According to HSE06 + Boltzmann transport with a constant mean free path, TiP-type hafnium phosphide (r2SCAN-relaxed structure) (remark: the same calculation in r2SCAN missed its lab check) has an ordinary weak-field Hall coefficient at 295 K (negative if electron-like) (field along a) of -14.9 ×10⁻¹⁰ m³/C, an ordinary weak-field Hall coefficient at 295 K (negative if electron-like) (field along c) of -6.79 ×10⁻¹⁰ m³/C and an ordinary weak-field Hall coefficient at 295 K (negative if electron-like) (averaged over directions) of -12.2 ×10⁻¹⁰ m³/C.
According to PBEsol + Boltzmann transport with a constant mean free path, TlCu2Se2 (space group I4/mmm, No. 139) (r2SCAN-relaxed structure) (remark: the same calculation in r2SCAN missed its lab check; so anisotropic that a polycrystal's value can lie far from the mean) has an ordinary weak-field Hall coefficient at 295 K (negative if electron-like) (field along a) of 2.00 ×10⁻¹⁰ m³/C, an ordinary weak-field Hall coefficient at 295 K (negative if electron-like) (field along c) of 3.62 ×10⁻¹⁰ m³/C and an ordinary weak-field Hall coefficient at 295 K (negative if electron-like) (averaged over directions) of 2.54 ×10⁻¹⁰ m³/C.
According to PBEsol + Boltzmann transport with a constant mean free path, TiNiGe (space group Pnma, No. 62) (at the r2SCAN equilibrium geometry, lattice constants ordered b < a < c) (remark: the same calculation in r2SCAN missed its lab check; so anisotropic that a polycrystal's value can lie far from the mean) has an ordinary weak-field Hall coefficient at 295 K (negative if electron-like) (field along a) of -136 ×10⁻¹⁰ m³/C, an ordinary weak-field Hall coefficient at 295 K (negative if electron-like) (field along b) of 46.1 ×10⁻¹⁰ m³/C, an ordinary weak-field Hall coefficient at 295 K (negative if electron-like) (field along c) of 60.3 ×10⁻¹⁰ m³/C and an ordinary weak-field Hall coefficient at 295 K (negative if electron-like) (averaged over directions) of -9.70 ×10⁻¹⁰ m³/C.
At the PBEsol + Boltzmann transport with a constant relaxation time level, ScCd7 (space group Cmcm, No. 63) (r²SCAN geometry, a < c < b setting) (remark: the same calculation in r2SCAN missed its lab check on Hall coefficients for a constant mean free path; the mean Hall coefficient's sign depends on the scattering that is assumed) shows an ordinary weak-field Hall coefficient at 295 K (negative if electron-like) (field along a) of -2.42 ×10⁻¹⁰ m³/C, an ordinary weak-field Hall coefficient at 295 K (negative if electron-like) (field along b) of -3.36 ×10⁻¹⁰ m³/C, an ordinary weak-field Hall coefficient at 295 K (negative if electron-like) (field along c) of -3.90 ×10⁻¹⁰ m³/C and an ordinary weak-field Hall coefficient at 295 K (negative if electron-like) (averaged over directions) of -3.23 ×10⁻¹⁰ m³/C.
At the LAK + Boltzmann transport with a constant relaxation time level, LiAg (space group I41/amd) (r2SCAN structure) (remark: the same calculation in r2SCAN missed its lab check on Hall coefficients for a constant mean free path; the lattice has imaginary phonons at 295 K in one or more functionals; the mean Hall coefficient's sign depends on the scattering that is assumed) shows an ordinary weak-field Hall coefficient at 295 K (negative if electron-like) (field along a) of 0.030 ×10⁻¹⁰ m³/C, an ordinary weak-field Hall coefficient at 295 K (negative if electron-like) (field along c) of 0.037 ×10⁻¹⁰ m³/C and an ordinary weak-field Hall coefficient at 295 K (negative if electron-like) (averaged over directions) of 0.032 ×10⁻¹⁰ m³/C.
According to r2SCAN + Boltzmann transport with a constant relaxation time, CaPdCd2 (space group Pnma, No. 62) (r2SCAN-relaxed structure, c < a < b) (remark: this method missed its lab check on Hall coefficients for a constant mean free path; the mean Hall coefficient's sign depends on the scattering that is assumed) has an ordinary weak-field Hall coefficient at 295 K (negative if electron-like) (field along a) of -2.73 ×10⁻¹⁰ m³/C, an ordinary weak-field Hall coefficient at 295 K (negative if electron-like) (field along b) of -0.931 ×10⁻¹⁰ m³/C, an ordinary weak-field Hall coefficient at 295 K (negative if electron-like) (field along c) of 2.54 ×10⁻¹⁰ m³/C and an ordinary weak-field Hall coefficient at 295 K (negative if electron-like) (averaged over directions) of -0.374 ×10⁻¹⁰ m³/C.
According to r2SCAN + Boltzmann transport with a constant relaxation time, LiNi2P2 (space group I4/mmm, No. 139) (r2SCAN-relaxed structure) (remark: this method missed its lab check on Hall coefficients for a constant mean free path; a component's sign depends on the scattering that is assumed) has an ordinary weak-field Hall coefficient at 295 K (negative if electron-like) (field along a) of -1.50 ×10⁻¹⁰ m³/C, an ordinary weak-field Hall coefficient at 295 K (negative if electron-like) (field along c) of -0.107 ×10⁻¹⁰ m³/C and an ordinary weak-field Hall coefficient at 295 K (negative if electron-like) (averaged over directions) of -1.04 ×10⁻¹⁰ m³/C.
According to HSE06 + Boltzmann transport with a constant relaxation time, ZrPd (space group Cmcm, No. 63) (r²SCAN geometry, a < c < b setting) (remark: the same calculation in r2SCAN missed its lab check on Hall coefficients for a constant mean free path; the lattice has imaginary phonons at 295 K in one or more functionals) has an ordinary weak-field Hall coefficient at 295 K (negative if electron-like) (field along a) of -8.02 ×10⁻¹⁰ m³/C, an ordinary weak-field Hall coefficient at 295 K (negative if electron-like) (field along b) of -0.543 ×10⁻¹⁰ m³/C, an ordinary weak-field Hall coefficient at 295 K (negative if electron-like) (field along c) of -5.21 ×10⁻¹⁰ m³/C and an ordinary weak-field Hall coefficient at 295 K (negative if electron-like) (averaged over directions) of -4.59 ×10⁻¹⁰ m³/C.
According to r2SCAN + Boltzmann transport with electron-phonon scattering, Zr3O (space group P6_322, No. 182) (remark: this method missed its lab check on Hall coefficients for a constant mean free path; so anisotropic that a polycrystal's value can lie far from the mean) has an ordinary weak-field Hall coefficient at 295 K (negative if electron-like) (field along a) of 0.651 ×10⁻¹⁰ m³/C, an ordinary weak-field Hall coefficient at 295 K (negative if electron-like) (field along c) of 13.4 ×10⁻¹⁰ m³/C, an ordinary weak-field Hall coefficient at 295 K (negative if electron-like) (averaged over directions) of 4.91 ×10⁻¹⁰ m³/C and a phonon-limited Hall mobility at 295 K (from the means over directions) of 4.2 cm²/(V s).
According to HSE06 + Boltzmann transport with a constant relaxation time, La2Ni2Zn (space group Immm, No. 71) (crystal structure from r²SCAN, cell edges a, b, c in order of increasing length) (remark: the same calculation in r2SCAN missed its lab check on Hall coefficients for a constant mean free path; a component's sign depends on the scattering that is assumed) has an ordinary weak-field Hall coefficient at 295 K (negative if electron-like) (field along a) of 5.87 ×10⁻¹⁰ m³/C, an ordinary weak-field Hall coefficient at 295 K (negative if electron-like) (field along b) of 4.40 ×10⁻¹⁰ m³/C, an ordinary weak-field Hall coefficient at 295 K (negative if electron-like) (field along c) of 3.67 ×10⁻¹⁰ m³/C and an ordinary weak-field Hall coefficient at 295 K (negative if electron-like) (averaged over directions) of 4.65 ×10⁻¹⁰ m³/C.
According to LAK + Boltzmann transport with a constant mean free path, TiGeSb (space group P4/nmm, No. 129) (r2SCAN-relaxed structure) (remark: the same calculation in r2SCAN missed its lab check; a component's sign depends on the scattering that is assumed; so anisotropic that a polycrystal's value can lie far from the mean) has an ordinary weak-field Hall coefficient at 295 K (negative if electron-like) (field along a) of 3.31 ×10⁻¹⁰ m³/C, an ordinary weak-field Hall coefficient at 295 K (negative if electron-like) (field along c) of 3.48 ×10⁻¹⁰ m³/C and an ordinary weak-field Hall coefficient at 295 K (negative if electron-like) (averaged over directions) of 3.37 ×10⁻¹⁰ m³/C.
According to PBEsol + Boltzmann transport with a constant relaxation time, D022 HfGa3 (space group I4/mmm, No. 139) (r2SCAN-relaxed structure) (remark: the same calculation in r2SCAN missed its lab check on Hall coefficients for a constant mean free path; the mean Hall coefficient's sign depends on the scattering that is assumed) has an ordinary weak-field Hall coefficient at 295 K (negative if electron-like) (field along a) of -0.601 ×10⁻¹⁰ m³/C, an ordinary weak-field Hall coefficient at 295 K (negative if electron-like) (field along c) of 0.366 ×10⁻¹⁰ m³/C and an ordinary weak-field Hall coefficient at 295 K (negative if electron-like) (averaged over directions) of -0.278 ×10⁻¹⁰ m³/C.
At the LAK + Boltzmann transport with a constant relaxation time level, Mo3S3Br (space group R-3, No. 148) (r2SCAN-relaxed structure) (remark: the same calculation in r2SCAN missed its lab check on Hall coefficients for a constant mean free path; a component's sign depends on the scattering that is assumed) shows an ordinary weak-field Hall coefficient at 295 K (negative if electron-like) (field along a) of 5.04 ×10⁻¹⁰ m³/C, an ordinary weak-field Hall coefficient at 295 K (negative if electron-like) (field along c) of 2.87 ×10⁻¹⁰ m³/C and an ordinary weak-field Hall coefficient at 295 K (negative if electron-like) (averaged over directions) of 4.31 ×10⁻¹⁰ m³/C.
According to HSE06 + Boltzmann transport with a constant relaxation time, Al6Re (space group Cmcm) (r2SCAN structure, axes b < a < c) (remark: the same calculation in r2SCAN missed its lab check on Hall coefficients for a constant mean free path; the mean Hall coefficient's sign depends on the scattering that is assumed; so anisotropic that a polycrystal's value can lie far from the mean) has an ordinary weak-field Hall coefficient at 295 K (negative if electron-like) (field along a) of -0.272 ×10⁻¹⁰ m³/C, an ordinary weak-field Hall coefficient at 295 K (negative if electron-like) (field along b) of 0.799 ×10⁻¹⁰ m³/C, an ordinary weak-field Hall coefficient at 295 K (negative if electron-like) (field along c) of -0.945 ×10⁻¹⁰ m³/C and an ordinary weak-field Hall coefficient at 295 K (negative if electron-like) (averaged over directions) of -0.139 ×10⁻¹⁰ m³/C.
At the LAK + Boltzmann transport with a constant relaxation time level, silver subfluoride (Ag2F) (space group P-3m1) (r2SCAN structure) (remark: the same calculation in r2SCAN missed its lab check on Hall coefficients for a constant mean free path; so anisotropic that a polycrystal's value can lie far from the mean) shows an ordinary weak-field Hall coefficient at 295 K (negative if electron-like) (field along a) of -5.71 ×10⁻¹⁰ m³/C, an ordinary weak-field Hall coefficient at 295 K (negative if electron-like) (field along c) of -2.83 ×10⁻¹⁰ m³/C and an ordinary weak-field Hall coefficient at 295 K (negative if electron-like) (averaged over directions) of -4.75 ×10⁻¹⁰ m³/C.
According to LAK + Boltzmann transport with a constant relaxation time, B2 CaPd (r2SCAN-relaxed structure) (remark: the same calculation in r2SCAN missed its lab check on Hall coefficients for a constant mean free path) has an ordinary weak-field Hall coefficient at 295 K (negative if electron-like) of -3.83 ×10⁻¹⁰ m³/C.